Calculated properties

* NiCaBN in P4/nmm, No. 129: r2SCAN L* value 73, a* -1, colour coordinate b* 9, colour coordinate C* (CIELAB) 9